DFT results

We ran r²SCAN+U on Lu7ScW8O32 (C2) (remark: the magnetic order is undecided) and found that its net magnetization is 0.00 Bohr magnetons per atom.